CCSD(T)//PBE0-D3(BJ) predicts that the gas-phase reaction As(OiPr)3 → AsH(OiPr)2 + Me2CO (remark: not checked against measurements) has a one-step enthalpic barrier at 298 K of 208.0 kJ mol⁻¹. PBE0-D3(BJ) predicts that the gas-phase reaction AlH2(EtCp) → AlH2(CH3) + cyclo[C(CH2)CHCHCHCH] (remark: the same calculation in ωB97M-V missed its lab check on main-group barriers; a bond opens before this saddle, over an unknown barrier) has an enthalpy barrier at 298 K for one step of 200.1 kJ mol⁻¹ and an entropy of activation at 298 K and 1 bar for a single step of -9 J/(mol K). PBE0-D3(BJ) gives the gas-phase reaction GaMe2(NHEt) → GaMe2(NH2) + C2H4 (remark: not checked against measurements; a lower saddle may have been missed) a one-step enthalpic barrier at 298 K of 278.9 kJ mol⁻¹ and a ΔS‡ (298 K, 1 bar), one step of 4 J/(mol K). CCSD(T)//PBE0-D3(BJ) predicts that the gas-phase reaction SiH3(nBu) → SiH4 + C4H8 (C4H8: 1-butene) (remark: not checked against measurements) has a one-step enthalpic barrier at 298 K of 315.9 kJ mol⁻¹. CCSD(T)//ωB97X-D3(BJ) gives the protonolysis reaction SiCl4(g) + HI(g) → SiCl3I(g) + HCl(g) (remark: the same calculation in ωB97M-V missed its lab check on activation energies; its basis overbinds saddles with such heavy atoms, so the barrier is probably too low) a ΔH‡(298 K) relative to separated reactants on the singlet surface of 186.0 kJ mol⁻¹. ωB97M(2)//PBE0-D3(BJ) gives the gas-phase reaction Ge(NHMe)4 → GeH(NHMe)3 + HN=CH2 (remark: not checked against measurements) a one-step enthalpic barrier at 298 K of 310.9 kJ mol⁻¹. ωB97M-V//PBE0-D3(BJ) gives the gas-phase reaction NbCl5 + NH3 → NbCl4(NH2) + HCl (remark: not checked against measurements; the barrier from the reactants' complex may be much higher) an enthalpy of activation, ΔH‡, at T = 298 K for a single step, with separated reactants as the zero of enthalpy of 29.1 kJ mol⁻¹, a one-step free-energy barrier at T = 298 K and p = 1 bar, measured from the isolated reactants of 72 kJ mol⁻¹, a one-step free-energy barrier at T = 500 K and p = 1 bar, measured from the isolated reactants of 102 kJ mol⁻¹ and a one-step free-energy barrier at T = 700 K and p = 1 bar, measured from the isolated reactants of 131 kJ mol⁻¹. PBE0-D3(BJ) gives the gas-phase reaction Hf(OiPr)4 + H2S → Hf(OiPr)3(SH) + iPrOH (remark: not checked against measurements; the saddle lies below the separated products; the barrier from the reactants' complex may be much higher) an enthalpy of activation, ΔH‡, at T = 298 K for a single step, with separated reactants as the zero of enthalpy of -2.5 kJ mol⁻¹ and a single-step activation entropy from isolated reactants at T = 298 K, p = 1 bar of -180 J/(mol K). r2SCAN-D4//PBE0-D3(BJ) gives the gas-phase reaction Y(NEtMe)3 → YH(NEtMe)2 + MeN=CHMe (remark: not checked against measurements; the saddle lies below the separated products) a one-step enthalpic barrier at 298 K of 80.6 kJ mol⁻¹. r2SCAN-D4//PBE0-D3(BJ) gives the gas-phase reaction SiH3(NEt2) + NH3 → SiH2(NH2)(NEt2) + H2 (remark: not checked against measurements; the barrier from the reactants' complex may be much higher) an enthalpy of activation, ΔH‡, at T = 298 K for a single step, with separated reactants as the zero of enthalpy of 125.8 kJ mol⁻¹. PBE0-D3(BJ)//ωB97X-D3(BJ) gives the homogeneous gas reaction RhH(CO)4 + CH3 → Rh(CO)4 + CH4 (abstraction route) (remark: the same calculation in ωB97M-V missed its lab check on activation energies) a doublet TS enthalpy relative to isolated reactants (T = 298 K) of -6.3 kJ mol⁻¹. ωB97M-V//PBE0-D3(BJ) gives the gas-phase reaction SnH3(NHtBu) → SnH2 + tBuNH2 (remark: not checked against measurements) a one-step enthalpic barrier at 298 K of 200.1 kJ mol⁻¹, a single-step Gibbs free energy barrier at 298 K and 1 bar of 200 kJ mol⁻¹, a single-step Gibbs free energy barrier at 500 K and 1 bar of 200 kJ mol⁻¹ and a single-step Gibbs free energy barrier at 700 K and 1 bar of 200 kJ mol⁻¹. PBE0-D3(BJ) gives the gas-phase reaction SiMe3(NHiPr) → SiHMe3 + HN=CMe2 (remark: not checked against measurements) a one-step enthalpic barrier at 298 K of 304.9 kJ mol⁻¹ and a ΔS‡ (298 K, 1 bar), one step of -17 J/(mol K). PW6B95-D3(BJ)//ωB97X-D3(BJ) gives the gas-phase reaction MoH2Cp2 + cyclo[OSiH2OSiH2OSiH2OSiH2] → MoH(OSiH2OSiH2OSiH2OSiH3)Cp2 (second reactant: a molecular model of a siloxane ring of four Si; surface modeled: silica) (remark: not checked against measurements; part of the path wasn't followed, so the barrier may be higher) a ΔH‡(298 K) relative to separated reactants on the singlet surface of 178.1 kJ mol⁻¹. PW6B95-D3(BJ)//ωB97X-D3(BJ) predicts that the gas-phase protolysis Ir(EtCp)(chd) + CH3OH → Ir(CH3O)(chd) + EtCpH (EtCpH: 1-ethylcyclopentadiene, chd: 1,3-cyclohexadiene) (remark: the same calculation in ωB97M-V missed its lab check on activation energies; the saddle lies below the separated products; part of the path wasn't followed, so the barrier may be higher) has a ΔH‡(298 K) relative to separated reactants on the singlet surface of 149.0 kJ mol⁻¹. PBE0-D3(BJ)//ωB97X-D3(BJ) predicts that the gas-phase reaction HfCp2Cl2 + B(OH)(OSiH3)2 → Hf(OB(OSiH3)2)Cp2Cl + HCl (second reactant: a molecular model of boron's hydroxyl; surface modeled: silica) (remark: not checked against measurements; the saddle lies below the separated products) has a ΔH‡(298 K) relative to separated reactants on the singlet surface of 19.6 kJ mol⁻¹. ωB97M(2)//PBE0-D3(BJ) gives the gas-phase reaction Rh(iPr-amd)(C2H4)2 + NH3 → Rh(NH2)(C2H4)2 + HiPr-amd (iPr-amd: N,N'-diisopropylacetamidinato) (remark: not checked against measurements; the saddle lies below the separated products; the barrier from the reactants' complex may be much higher) an enthalpy of activation, ΔH‡, at T = 298 K for a single step, with separated reactants as the zero of enthalpy of 9.7 kJ mol⁻¹. r2SCAN-D4//ωB97X-D3(BJ) predicts that the gas-phase ligand exchange AlCl3 + Si2H6 → AlHCl2 + SiH3SiH2Cl (remark: not checked against measurements; the saddle lies below the separated products) has a ΔH‡(298 K) relative to separated reactants on the singlet surface of 55.6 kJ mol⁻¹. ωB97M-V//ωB97X-D3(BJ) predicts that the gas-phase reaction MoH2Cp2 + Si(OH)2(OSiH3)2 → MoH(OSi(OH)(OSiH3)2)Cp2 + H2 (second reactant: a molecular model of a geminal silanol; surface modeled: silica) (remark: not checked against measurements) has a ΔH‡(298 K) relative to separated reactants on the singlet surface of 148.4 kJ mol⁻¹. PW6B95-D3(BJ)//ωB97X-D3(BJ) gives the gas-phase reaction HfCl4 + Si(OSiH3)3 → HfCl3 + SiCl(OSiH3)3 (second reactant: a molecular model of an E′ centre, which is a threefold Si with an unpaired electron; surface modeled: silica) (remark: not checked against measurements; the saddle lies below the separated products; another of the model's groups binds in the highest saddle, which may lie too low; strong spin-orbit coupling is left out) a doublet TS enthalpy relative to isolated reactants (T = 298 K) of -35.2 kJ mol⁻¹. CCSD(T)//PBE0-D3(BJ) predicts that the gas-phase reaction ZrCl3(StBu) → ZrCl3(SH) + Me2C=CH2 (remark: not checked against measurements) has a one-step enthalpic barrier at 298 K of 170.4 kJ mol⁻¹. CCSD(T)//PBE0-D3(BJ) predicts that the gas-phase reaction CrO2Cl2 + HF → CrO2FCl + HCl (remark: not checked against measurements; the program warned about an electronic state; the barrier from the reactants' complex may be much higher) has an enthalpy of activation, ΔH‡, at T = 298 K for a single step, with separated reactants as the zero of enthalpy of 71.0 kJ mol⁻¹. r2SCAN-D4//ωB97X-D3(BJ) gives the gas-phase reaction Mo(cyclo[CH2CHCHCHCHCHCH])(CO)2 + Si(NH2)4 → MoH(cyclo[CH2CHCHCHCHCHCH])(NHSi(NH2)3)(CO)2 (second reactant: a molecular model of an amino group; surface modeled: silicon nitride) (remark: not checked against measurements) a ΔH‡(298 K) relative to separated reactants on the singlet surface of 4.3 kJ mol⁻¹. CCSD(T)//PBE0-D3(BJ) gives the gas-phase reaction GaH2Cl → GaH + HCl (remark: not checked against measurements) a one-step enthalpic barrier at 298 K of 222.5 kJ mol⁻¹.